1. (11-20) ordered In0.25Al0.75P0.75Sb0.25 surface (R3m), film thickness 10.1 Å: optPBE-vdW (remark: doubtful: it includes the strain energy of another functional's geometry) specific surface energy 0.7 J/m2
2. (1 1 0) Pd4AuSn surface (C2/m), film thickness 10.7 Å: PET-MAD-S 1.6 (machine-learned potential) specific surface energy 1.5 J/m2
3. Cd5OS4 (I-4m2), (100) surface, 4.1 Å film: SevenNet-0 (machine-learned potential) (remark: doubtful: the cells may differ in a second way, such as a distortion that only some of them made, so their differences needn't come from the stated change) specific surface energy 0.3 J/m2
4. TiNi2Cu (Pmmn), (001) surface, 4.4 Å film: LDA (remark: doubtful: it includes the strain energy of another functional's geometry) specific surface energy 2.4 J/m2
5. (1 1 0) YScIrZn surface (F-43m), film thickness 9.5 Å: r2SCAN+SOC (remark: doubtful: it includes the strain energy of another functional's geometry) specific surface energy 1.2 J/m2
6. (1 1 0) MoRh2Al surface (P4/mmm), film thickness 7.9 Å: vdW-DF-cx (remark: doubtful: it includes the strain energy of another functional's geometry) specific surface energy 2.9 J/m2
7. (1 1 0) MgZrZn2 surface (Fm-3m), film thickness 11.5 Å: r2SCAN+D3(BJ) specific surface energy 1.6 J/m2
8. (11-20) AcGaF6 surface (R-3m), film thickness 3.6 Å: r2SCAN+D4 specific surface energy 0.6 J/m2
9. (1 0 0) BeHg3S4 surface (I-42m), film thickness 5.6 Å: r2SCAN+D3(BJ) specific surface energy 0.8 J/m2
10. (0 1 0) AgZnGaTe3 surface (Cm), film thickness 8.7 Å: HSE06 specific surface energy 0.2 J/m2
11. (1 0 0) SrZnGa2Sn surface (Imm2), film thickness 4.5 Å: PBEsol specific surface energy 0.7 J/m2
12. V5Ru6Si (Cmmm), (010) surface, 12.7 Å film: N12 (remark: doubtful: it includes the strain energy of another functional's geometry) specific surface energy 2.8 J/m2
13. (1 0 0) ordered Mg0.4Zn0.6Se surface (I-4m2), film thickness 8.1 Å: HSE06 specific surface energy 0.4 J/m2
14. copper diphosphide (CuP2) (P21/c), (0 0 1)-oriented surface, film thickness 6.9 Å: PBEsol+D3(BJ) (remark: doubtful: it includes the strain energy of another functional's geometry) specific surface energy 1.8 J/m2
15. YScCS (P63mc), (11-20) surface, 5.3 Å film: PET-OMat-S (machine-learned potential) specific surface energy 1.5 J/m2
16. (1 1 0) Ti3Te4 surface (C2/m), film thickness 10.7 Å: PBEsol specific surface energy 0.8 J/m2
17. (0 0 1) Au5Zn2Al2 surface (C2/m), film thickness 15.5 Å: PET-OMAD-S (machine-learned potential) (remark: doubtful: the cells may differ in a second way, such as a distortion that only some of them made, so their differences needn't come from the stated change) specific surface energy 0.8 J/m2
18. Ti6Sn2O (Fm-3m), (111) surface, 19.1 Å film: HSE06 (remark: doubtful: it includes the strain energy of another functional's geometry) specific surface energy 1.6 J/m2
19. H2MnOCl2 (Pnma), (100) surface, 13.3 Å film: PBEsol specific surface energy 0.2 J/m2
20. (1 1 0) IrRhAl2 surface (Fm-3m), film thickness 10.5 Å: PBEsol specific surface energy 2.1 J/m2
21. (0001) Ru3Co surface (P63/mmc), film thickness 8.3 Å: WC (remark: doubtful: it includes the strain energy of another functional's geometry) specific surface energy 2.9 J/m2
22. potassium hexafluoroplatinate(V) (KPtF6) (R-3m), (11-20)-oriented surface, film thickness 11.4 Å: SevenNet-l3i5 (machine-learned potential) specific surface energy 0.1 J/m2
23. (0 0 1) NiPt surface (I41/amd), film thickness 7.6 Å: PBEsol specific surface energy 2.4 J/m2
24. (1 1 0) ScIrCoSn surface (F-43m), film thickness 8.9 Å: r2SCAN+rVV10 (remark: doubtful: it includes the strain energy of another functional's geometry) specific surface energy 1.9 J/m2
25. (11-20) Pt2Pd7 surface (P-31m), film thickness 7.1 Å: r2SCAN specific surface energy 1.8 J/m2
26. (1 1 0) Ag7In3 surface (C2/m), film thickness 8.1 Å: r2SCAN specific surface energy 0.9 J/m2
27. NbW2Mo8 (C2/m), (100) surface, 11.2 Å film: HSE06 (remark: doubtful: it includes the strain energy of another functional's geometry) specific surface energy 3.9 J/m2
28. (1 1 0) Ba3Zn2Ge4 surface (C2/m), film thickness 8.2 Å: r2SCAN specific surface energy 0.7 J/m2
29. (1 0 0) ordered Mg0.5Hg0.5Te surface (Pmn21), film thickness 6.9 Å: WC (remark: doubtful: it includes the strain energy of another functional's geometry) specific surface energy 0.4 J/m2
30. (11-20) Pt3Ni4 surface (R3m), film thickness 5.3 Å: MEAM (force field) specific surface energy 2.0 J/m2
31. CaYAgS3 (P21/m), (010) surface, 7.8 Å film: HSE06 specific surface energy 0.7 J/m2
32. (1 1 0) TiNi2Sn surface (Fm-3m), film thickness 6.4 Å: r2SCAN specific surface energy 1.6 J/m2